Computed values

With LAK + Boltzmann transport, we obtain for face-centered cubic Rh(100) coated with a thin melt-quenched SiOCH film (47×10¹⁸ atoms/m² layer, arithmetic mean of 2 samples, lateral supercell area 116 Å²) (remark: the same calculation in r2SCAN missed its lab check; a learned potential made the layer) a 1 − p, with p the Fuchs specularity parameter (0 for specular reflection) of 0.788 and a (ρ_film − ρ0)·t/2 for a thick film with two identical surfaces of 5.20 μΩ cm nm.

With PBEsol + Boltzmann transport, we obtain for Si-terminated MnP-type RhSi(001) with a flat, clean surface (cut with its top layer 0.93 Å above the next (Rh) layer, primitive surface cell) (remark: the same calculation in r2SCAN missed its lab check on pure metals) a 1 − p, with p the Fuchs specularity parameter (0 for specular reflection) of 0.266, a resistivity size-effect coefficient per surface, Δρ × t, thick-film limit, average over current directions of 35.98 μΩ cm nm, a thickness-normalised excess resistivity Δρ·d for one surface of a thick film, current in the [010] direction of 4.48 μΩ cm nm, a thickness-normalised excess resistivity Δρ·d for one surface of a thick film, current in the [100] direction of 67.50 μΩ cm nm, a surface diffuseness 1 − p of the unrelaxed structure (0 = fully specular) of 0.366 and a surface-scattering contribution to the resistivity–thickness product per surface, thick-film limit, for fully diffuse scattering (p = 0) of 135.01 μΩ cm nm.

Calculations on Al-terminated C2/m CuAl(001) with 8.2 O atoms per nm², deposited at random and annealed (mean of 2 samples, cut with its top layer 0.22 Å above the next (Al) layer, termination variant 1, 146 Å² surface cell, cell with β = 125°) with LAK + Boltzmann transport (remark: the same calculation in r2SCAN missed its lab check on pure metals; the bare face reconstructs in this cell) yield a 1 − p, with p the Fuchs specularity parameter (0 for specular reflection) of 0.817, a resistivity size-effect coefficient per surface, Δρ × t, thick-film limit, average over current directions of 19.21 μΩ cm nm, a thickness-normalised excess resistivity Δρ·d for one surface of a thick film, current in the [010] direction of 15.63 μΩ cm nm and a thickness-normalised excess resistivity Δρ·d for one surface of a thick film, current in the [100] direction of 22.79 μΩ cm nm.

With r2SCAN + Boltzmann transport, we obtain for fcc Ir(310) with a flat, clean surface (primitive surface cell) (remark: this method missed its lab check) a 1 − p, with p the Fuchs specularity parameter (0 for specular reflection) of 0.807, a resistivity size-effect coefficient per surface, Δρ × t, thick-film limit, average over current directions of 6.00 μΩ cm nm, a thickness-normalised excess resistivity Δρ·d for one surface of a thick film, current in the [001] direction of 5.99 μΩ cm nm, a thickness-normalised excess resistivity Δρ·d for one surface of a thick film, current in the [1-30] direction of 6.02 μΩ cm nm, a surface diffuseness 1 − p of the unrelaxed structure (0 = fully specular) of 0.783 and a surface-scattering contribution to the resistivity–thickness product per surface, thick-film limit, for fully diffuse scattering (p = 0) of 7.44 μΩ cm nm.

With PBEsol + spin-orbit coupling + Boltzmann transport, we obtain for bcc W(110) with an ordered adlayer of one H atom per primitive surface cell (1×1 surface unit cell) (remark: the same calculation in r2SCAN missed its lab check; the layer's order was imposed; the layer has no moiré or disorder to scatter from) a 1 − p, with p the Fuchs specularity parameter (0 for specular reflection) of 0.044, a resistivity size-effect coefficient per surface, Δρ × t, thick-film limit, average over current directions of 0.70 μΩ cm nm, a thickness-normalised excess resistivity Δρ·d for one surface of a thick film, current in the [001] direction of 0.28 μΩ cm nm and a thickness-normalised excess resistivity Δρ·d for one surface of a thick film, current in the [1-10] direction of 1.13 μΩ cm nm.

With r2SCAN + Boltzmann transport, we obtain for P21/m AuAl(010) under a thin melt-quenched TiN layer (layer of 44 atoms per nm², mean of 2 samples, 160 Å² surface cell, cell with β = 92°) (remark: this method missed its lab check on pure metals; a learned potential made the layer; so thin a layer can crystallize, which makes the result depend on the cell; a wider cell would probably scatter more) a 1 − p, with p the Fuchs specularity parameter (0 for specular reflection) of 0.670, a resistivity size-effect coefficient per surface, Δρ × t, thick-film limit, average over current directions of 13.71 μΩ cm nm, a thickness-normalised excess resistivity Δρ·d for one surface of a thick film, current in the [100] direction of 17.21 μΩ cm nm and an added resistivity times thickness per surface of a thick film (current perpendicular to [100]) of 10.24 μΩ cm nm.

Calculations on CsCl-type NiAl(110) with 7.5 H atoms/nm², randomly deposited and annealed (average of 2 samples, 93 Å² surface supercell) with PBEsol + Boltzmann transport (remark: the same calculation in r2SCAN missed its lab check on pure metals; the samples are probably one ordered structure) yield a 1 − p, with p the Fuchs specularity parameter (0 for specular reflection) of 0.751, a resistivity size-effect coefficient per surface, Δρ × t, thick-film limit, average over current directions of 10.34 μΩ cm nm, a thickness-normalised excess resistivity Δρ·d for one surface of a thick film, current in the [001] direction of 7.85 μΩ cm nm and a thickness-normalised excess resistivity Δρ·d for one surface of a thick film, current in the [1-10] direction of 12.84 μΩ cm nm.

With PBEsol + Boltzmann transport, we obtain for Pd/Si-terminated Fe2P-type Pd2Si(0001) with one adsorbed F atom per cell (cut with its top layer 1.75 Å above the next (Pd/Si) layer, termination variant 1, 145 Å² surface cell) (remark: the same calculation in r2SCAN missed its lab check on pure metals) a 1 − p, with p the Fuchs specularity parameter (0 for specular reflection) of 0.182, a (ρ_film − ρ0)·t/2 for a thick film with two identical surfaces of 9.45 μΩ cm nm, a per-defect diffuse scattering cross section of 17.6 Å² and a rise in ρd above the clean-surface value, normalised to one defect per nm² of 9.09 μΩ cm nm.

Calculations on Pnma Rh2Si(010) with a flat, clean surface (slab cell with in-plane area A = 80 Å^2) with PBEsol + Boltzmann transport (remark: the same calculation in r2SCAN missed its lab check on pure metals) yield a 1 − p, with p the Fuchs specularity parameter (0 for specular reflection) of 0.434, a resistivity size-effect coefficient per surface, Δρ × t, thick-film limit, average over current directions of 9.86 μΩ cm nm, a thickness-normalised excess resistivity Δρ·d for one surface of a thick film, current in the [100] direction of 13.89 μΩ cm nm, a thickness-normalised excess resistivity Δρ·d for one surface of a thick film, current in the [001] direction of 5.85 μΩ cm nm, a surface diffuseness 1 − p of the unrelaxed structure (0 = fully specular) of 0.467 and a surface-scattering contribution to the resistivity–thickness product per surface, thick-film limit, for fully diffuse scattering (p = 0) of 22.71 μΩ cm nm.

With PBEsol + Boltzmann transport, we obtain for fluorite CoSi2(110) with a flat, clean surface (slab cell with in-plane area A = 120 Å^2) (remark: the same calculation in r2SCAN missed its lab check on pure metals; the bare face reconstructs in this cell) a 1 − p, with p the Fuchs specularity parameter (0 for specular reflection) of 0.303, a resistivity size-effect coefficient per surface, Δρ × t, thick-film limit, average over current directions of 5.13 μΩ cm nm, a thickness-normalised excess resistivity Δρ·d for one surface of a thick film, current in the [1-10] direction of 1.84 μΩ cm nm, a thickness-normalised excess resistivity Δρ·d for one surface of a thick film, current in the [001] direction of 8.47 μΩ cm nm, a surface diffuseness 1 − p of the unrelaxed structure (0 = fully specular) of 0.233 and a surface-scattering contribution to the resistivity–thickness product per surface, thick-film limit, for fully diffuse scattering (p = 0) of 16.96 μΩ cm nm.

With PBEsol + Boltzmann transport, we obtain for A15-type Mo3Si(100) with mixed Mo/Si termination and a single O adatom per supercell (slab cell with in-plane area A = 95 Å^2) (remark: the same calculation in r2SCAN missed its lab check on pure metals) a 1 − p, with p the Fuchs specularity parameter (0 for specular reflection) of 0.369, a resistivity size-effect coefficient per surface, Δρ × t, thick-film limit, average over current directions of 7.33 μΩ cm nm, a Δρ·d per surface (thick-film limit, current along the less resistive of two orthogonal surface axes) of 7.13 μΩ cm nm, a per-surface coefficient of the 1/d term in the resistivity of a thick film of thickness d, along the more resistive of two perpendicular in-plane axes of 7.52 μΩ cm nm, a per-defect diffuse scattering cross section of 23.8 Å² and a rise in ρd above the clean-surface value, normalised to one defect per nm² of 4.73 μΩ cm nm.

With LAK + Boltzmann transport, we obtain for C54 TiSi2(100) with a flat, clean surface (primitive surface cell, with a the shortest axis and c the longest) (remark: the same calculation in r2SCAN missed its lab check on pure metals) a 1 − p, with p the Fuchs specularity parameter (0 for specular reflection) of 0.419, a resistivity size-effect coefficient per surface, Δρ × t, thick-film limit, average over current directions of 10.90 μΩ cm nm, a thickness-normalised excess resistivity Δρ·d for one surface of a thick film, current in the [010] direction of 10.06 μΩ cm nm, a thickness-normalised excess resistivity Δρ·d for one surface of a thick film, current in the [001] direction of 11.74 μΩ cm nm, a surface diffuseness 1 − p of the unrelaxed structure (0 = fully specular) of 0.397 and a surface-scattering contribution to the resistivity–thickness product per surface, thick-film limit, for fully diffuse scattering (p = 0) of 26.01 μΩ cm nm.

With LAK + Boltzmann transport, we obtain for CsCl-type IrAl(110) with one adsorbed S atom per cell (101 Å² surface cell) (remark: the same calculation in r2SCAN missed its lab check on pure metals; a wider cell would probably scatter more) a 1 − p, with p the Fuchs specularity parameter (0 for specular reflection) of 0.343, a resistivity size-effect coefficient per surface, Δρ × t, thick-film limit, average over current directions of 16.72 μΩ cm nm, a thickness-normalised excess resistivity Δρ·d for one surface of a thick film, current in the [001] direction of 6.56 μΩ cm nm, a thickness-normalised excess resistivity Δρ·d for one surface of a thick film, current in the [1-10] direction of 27.20 μΩ cm nm, a per-defect diffuse scattering cross section of 5.7 Å² and a rise in ρd above the clean-surface value, normalised to one defect per nm² of 2.80 μΩ cm nm.

With r2SCAN + Boltzmann transport, we obtain for Si-terminated B20 CoSi(110) with a flat, clean surface (cut with its top layer 0.58 Å above the next (Co/Si) layer, primitive surface cell) (remark: this method missed its lab check on pure metals; leaves out conduction by topological surface states) a 1 − p, with p the Fuchs specularity parameter (0 for specular reflection) of 0.137, a resistivity size-effect coefficient per surface, Δρ × t, thick-film limit, average over current directions of 29.25 μΩ cm nm, a thickness-normalised excess resistivity Δρ·d for one surface of a thick film, current in the [001] direction of 32.65 μΩ cm nm, a thickness-normalised excess resistivity Δρ·d for one surface of a thick film, current in the [1-10] direction of 25.84 μΩ cm nm, a surface diffuseness 1 − p of the unrelaxed structure (0 = fully specular) of 0.141 and a surface-scattering contribution to the resistivity–thickness product per surface, thick-film limit, for fully diffuse scattering (p = 0) of 213.03 μΩ cm nm.

Calculations on ideal flat Ca-terminated CaSi(010) surface in the CrB-type phase, free of adsorbates (termination with the outermost layer 0.75 Å above the (Si) layer beneath it, primitive surface unit cell) with LAK + Boltzmann transport (remark: the same calculation in r2SCAN missed its lab check on pure metals) yield a 1 − p, with p the Fuchs specularity parameter (0 for specular reflection) of 0.030, a resistivity size-effect coefficient per surface, Δρ × t, thick-film limit, average over current directions of 1.08 μΩ cm nm, a thickness-normalised excess resistivity Δρ·d for one surface of a thick film, current in the [001] direction of 1.04 μΩ cm nm, a thickness-normalised excess resistivity Δρ·d for one surface of a thick film, current in the [100] direction of 1.12 μΩ cm nm, a surface diffuseness 1 − p of the unrelaxed structure (0 = fully specular) of 0.030 and a surface-scattering contribution to the resistivity–thickness product per surface, thick-film limit, for fully diffuse scattering (p = 0) of 35.92 μΩ cm nm.

With LAK + Boltzmann transport, we obtain for Al-terminated L12 Al3Sc(100) with one adsorbed F atom per cell (slab cell with in-plane area A = 134 Å^2) (remark: the same calculation in r2SCAN missed its lab check on pure metals) a 1 − p, with p the Fuchs specularity parameter (0 for specular reflection) of 0.217, a (ρ_film − ρ0)·t/2 for a thick film with two identical surfaces of 5.84 μΩ cm nm, a per-defect diffuse scattering cross section of 26.6 Å² and a rise in ρd above the clean-surface value, normalised to one defect per nm² of 7.14 μΩ cm nm.

Calculations on CsCl-type OsAl(110) with one C adatom per surface cell (slab cell with in-plane area A = 102 Å^2) with r2SCAN + Boltzmann transport (remark: this method missed its lab check on pure metals; the bare face reconstructs in this cell) yield a 1 − p, with p the Fuchs specularity parameter (0 for specular reflection) of 0.652, a resistivity size-effect coefficient per surface, Δρ × t, thick-film limit, average over current directions of 7.14 μΩ cm nm, a thickness-normalised excess resistivity Δρ·d for one surface of a thick film, current in the [001] direction of 3.51 μΩ cm nm, a thickness-normalised excess resistivity Δρ·d for one surface of a thick film, current in the [1-10] direction of 10.76 μΩ cm nm, a per-defect diffuse scattering cross section of 7.5 Å² and a rise in ρd above the clean-surface value, normalised to one defect per nm² of 0.82 μΩ cm nm.

Calculations on body-centred cubic molybdenum (211) surface carrying one fluorine adatom per surface cell (slab cell with in-plane area A = 146 Å^2) with LAK + Boltzmann transport (remark: the same calculation in r2SCAN missed its lab check) yield a 1 − p, with p the Fuchs specularity parameter (0 for specular reflection) of 0.459, a resistivity size-effect coefficient per surface, Δρ × t, thick-film limit, average over current directions of 5.44 μΩ cm nm, a thickness-normalised excess resistivity Δρ·d for one surface of a thick film, current in the [1-1-1] direction of 4.75 μΩ cm nm, a thickness-normalised excess resistivity Δρ·d for one surface of a thick film, current in the [01-1] direction of 6.14 μΩ cm nm, a per-defect diffuse scattering cross section of 13.9 Å² and a rise in ρd above the clean-surface value, normalised to one defect per nm² of 1.64 μΩ cm nm.

With LAK + Boltzmann transport, we obtain for the Al-terminated θ-CuAl2(100) surface with one F adatom per supercell (as-cut d12 = 1.09 Å, second layer (Al), 115 Å² surface cell) (remark: the same calculation in r2SCAN missed its lab check on pure metals; the bare face reconstructs in this cell) a 1 − p, with p the Fuchs specularity parameter (0 for specular reflection) of 0.488, a resistivity size-effect coefficient per surface, Δρ × t, thick-film limit, average over current directions of 7.26 μΩ cm nm, a thickness-normalised excess resistivity Δρ·d for one surface of a thick film, current in the [001] direction of 6.06 μΩ cm nm, a thickness-normalised excess resistivity Δρ·d for one surface of a thick film, current in the [010] direction of 8.47 μΩ cm nm, a per-defect diffuse scattering cross section of 0.8 Å² and a rise in ρd above the clean-surface value, normalised to one defect per nm² of 0.11 μΩ cm nm.

With LAK + Boltzmann transport, we obtain for CsCl-type RuSi(110) with one adsorbed C atom per cell (96 Å² surface cell) (remark: the same calculation in r2SCAN missed its lab check on pure metals; a wider cell would probably scatter more) a 1 − p, with p the Fuchs specularity parameter (0 for specular reflection) of 0.312, a resistivity size-effect coefficient per surface, Δρ × t, thick-film limit, average over current directions of 10.09 μΩ cm nm, a thickness-normalised excess resistivity Δρ·d for one surface of a thick film, current in the [001] direction of 8.70 μΩ cm nm, a thickness-normalised excess resistivity Δρ·d for one surface of a thick film, current in the [1-10] direction of 11.50 μΩ cm nm, a per-defect diffuse scattering cross section of 2.0 Å² and a rise in ρd above the clean-surface value, normalised to one defect per nm² of 0.66 μΩ cm nm.

Calculations on CsCl-type RuAl(110) with one F adatom per surface cell (slab cell with in-plane area A = 101 Å^2) with PBEsol + Boltzmann transport (remark: the same calculation in r2SCAN missed its lab check on pure metals) yield a 1 − p, with p the Fuchs specularity parameter (0 for specular reflection) of 0.543, a resistivity size-effect coefficient per surface, Δρ × t, thick-film limit, average over current directions of 5.90 μΩ cm nm, a thickness-normalised excess resistivity Δρ·d for one surface of a thick film, current in the [001] direction of 1.98 μΩ cm nm, a thickness-normalised excess resistivity Δρ·d for one surface of a thick film, current in the [1-10] direction of 9.83 μΩ cm nm, a per-defect diffuse scattering cross section of 12.4 Å² and a rise in ρd above the clean-surface value, normalised to one defect per nm² of 1.35 μΩ cm nm.

With PBEsol + Boltzmann transport, we obtain for Mo-terminated A15 Mo3Al(110) with a flat, clean surface (cut with its top layer 0.87 Å above the next (Mo) layer, termination variant 1, primitive surface cell) (remark: the same calculation in r2SCAN missed its lab check on pure metals) a 1 − p, with p the Fuchs specularity parameter (0 for specular reflection) of 0.220, a resistivity size-effect coefficient per surface, Δρ × t, thick-film limit, average over current directions of 5.20 μΩ cm nm, a thickness-normalised excess resistivity Δρ·d for one surface of a thick film, current in the [001] direction of 4.50 μΩ cm nm, a thickness-normalised excess resistivity Δρ·d for one surface of a thick film, current in the [1-10] direction of 5.91 μΩ cm nm, a surface diffuseness 1 − p of the unrelaxed structure (0 = fully specular) of 0.214 and a surface-scattering contribution to the resistivity–thickness product per surface, thick-film limit, for fully diffuse scattering (p = 0) of 23.60 μΩ cm nm.

With PBEsol + spin-orbit coupling + Boltzmann transport, we obtain for ideal flat Ta-terminated Ta2Si(101) surface in the CuAl2-type phase, free of adsorbates (termination with the outermost layer 0.34 Å above the (Si) layer beneath it, primitive surface unit cell) (remark: the same calculation in r2SCAN missed its lab check on pure metals) a 1 − p, with p the Fuchs specularity parameter (0 for specular reflection) of 0.668, a resistivity size-effect coefficient per surface, Δρ × t, thick-film limit, average over current directions of 34.59 μΩ cm nm, a thickness-normalised excess resistivity Δρ·d for one surface of a thick film, current in the [010] direction of 29.68 μΩ cm nm, a thickness-normalised excess resistivity Δρ·d for one surface of a thick film, current in the [10-1] direction of 39.28 μΩ cm nm, a surface diffuseness 1 − p of the unrelaxed structure (0 = fully specular) of 0.674 and a surface-scattering contribution to the resistivity–thickness product per surface, thick-film limit, for fully diffuse scattering (p = 0) of 51.77 μΩ cm nm.

Calculations on fcc Cu(100) roughened by a compact island of about half a monolayer of its own atoms (102 Å² surface cell) with r2SCAN + Boltzmann transport (remark: this method missed its lab check) yield a 1 − p, with p the Fuchs specularity parameter (0 for specular reflection) of 0.488 and a (ρ_film − ρ0)·t/2 for a thick film with two identical surfaces of 5.56 μΩ cm nm.

With LAK + Boltzmann transport, we obtain for fcc Rh(100) with one adsorbed Ti atom per cell (116 Å² surface cell) (remark: the same calculation in r2SCAN missed its lab check) a 1 − p, with p the Fuchs specularity parameter (0 for specular reflection) of 0.550, a (ρ_film − ρ0)·t/2 for a thick film with two identical surfaces of 3.63 μΩ cm nm, a per-defect diffuse scattering cross section of 12.7 Å² and a rise in ρd above the clean-surface value, normalised to one defect per nm² of 0.84 μΩ cm nm.

With PBEsol + Boltzmann transport, we obtain for CsCl-type ScAl(110) with one F adatom per surface cell (slab cell with in-plane area A = 128 Å^2) (remark: the same calculation in r2SCAN missed its lab check on pure metals; the bare face reconstructs in this cell) a 1 − p, with p the Fuchs specularity parameter (0 for specular reflection) of 0.158, a resistivity size-effect coefficient per surface, Δρ × t, thick-film limit, average over current directions of 6.01 μΩ cm nm, a thickness-normalised excess resistivity Δρ·d for one surface of a thick film, current in the [001] direction of 4.54 μΩ cm nm, a thickness-normalised excess resistivity Δρ·d for one surface of a thick film, current in the [1-10] direction of 7.39 μΩ cm nm, a per-defect diffuse scattering cross section of 14.5 Å² and a rise in ρd above the clean-surface value, normalised to one defect per nm² of 5.51 μΩ cm nm.

Calculations on hcp Ru(11-20) roughened by a compact island of about half a monolayer of its own atoms (slab cell with in-plane area A = 80 Å^2) with r2SCAN + Boltzmann transport (remark: this method missed its lab check) yield a 1 − p, with p the Fuchs specularity parameter (0 for specular reflection) of 0.765, a resistivity size-effect coefficient per surface, Δρ × t, thick-film limit, average over current directions of 5.89 μΩ cm nm, a thickness-normalised excess resistivity Δρ·d for one surface of a thick film, current in the [0001] direction of 3.46 μΩ cm nm and a thickness-normalised excess resistivity Δρ·d for one surface of a thick film, current in the [1-100] direction of 8.33 μΩ cm nm.

With LAK + Boltzmann transport, we obtain for D019 Al3Y(0001) roughened by 0.5 monolayer of its own atoms on random lattice sites (mean of 2 samples, 137 Å² surface cell) (remark: the same calculation in r2SCAN missed its lab check on pure metals) a 1 − p, with p the Fuchs specularity parameter (0 for specular reflection) of 0.687 and a (ρ_film − ρ0)·t/2 for a thick film with two identical surfaces of 39.39 μΩ cm nm.

Calculations on D513 Cu2Al3(11-20) roughened by 0.5 monolayer of its own atoms on random lattice sites (mean of 2 samples, 142 Å² surface cell) with LAK + Boltzmann transport (remark: the same calculation in r2SCAN missed its lab check on pure metals; a wider cell would probably scatter more) yield a 1 − p, with p the Fuchs specularity parameter (0 for specular reflection) of 0.728, a resistivity size-effect coefficient per surface, Δρ × t, thick-film limit, average over current directions of 20.72 μΩ cm nm, a thickness-normalised excess resistivity Δρ·d for one surface of a thick film, current in the [0001] direction of 24.56 μΩ cm nm and a thickness-normalised excess resistivity Δρ·d for one surface of a thick film, current in the [1-100] direction of 16.85 μΩ cm nm.

Calculations on CsCl-type RhAl(110) with 6.0 N atoms/nm², randomly deposited and annealed (average of 2 samples, 100 Å² surface supercell) with LAK + Boltzmann transport (remark: the same calculation in r2SCAN missed its lab check on pure metals; a wider cell would probably scatter more; some of the deposited atoms didn't stay) yield a 1 − p, with p the Fuchs specularity parameter (0 for specular reflection) of 0.575, a resistivity size-effect coefficient per surface, Δρ × t, thick-film limit, average over current directions of 16.85 μΩ cm nm, a thickness-normalised excess resistivity Δρ·d for one surface of a thick film, current in the [001] direction of 20.57 μΩ cm nm and a thickness-normalised excess resistivity Δρ·d for one surface of a thick film, current in the [1-10] direction of 13.26 μΩ cm nm.

With LAK + Boltzmann transport, we obtain for fcc Rh(100) under a thin melt-quenched SiO2 layer deposited with about 4 extra O atoms per nm² (43×10¹⁸ atoms/m² layer, arithmetic mean of 2 samples, lateral supercell area 116 Å²) (remark: the same calculation in r2SCAN missed its lab check; a learned potential made the layer) a 1 − p, with p the Fuchs specularity parameter (0 for specular reflection) of 0.955 and a (ρ_film − ρ0)·t/2 for a thick film with two identical surfaces of 6.30 μΩ cm nm.

Calculations on C54 TiSi2(001) under a thin melt-quenched SiO2 layer deposited with about 4 extra O atoms per nm² (layer of 42 atoms per nm², mean of 2 samples, 157 Å² surface cell, with a the shortest axis and c the longest) with LAK + Boltzmann transport (remark: the same calculation in r2SCAN missed its lab check on pure metals; a learned potential made the layer; the bare face reconstructs in this cell) yield a 1 − p, with p the Fuchs specularity parameter (0 for specular reflection) of 0.826, a resistivity size-effect coefficient per surface, Δρ × t, thick-film limit, average over current directions of 13.52 μΩ cm nm, a thickness-normalised excess resistivity Δρ·d for one surface of a thick film, current in the [100] direction of 15.24 μΩ cm nm and a thickness-normalised excess resistivity Δρ·d for one surface of a thick film, current in the [010] direction of 11.77 μΩ cm nm.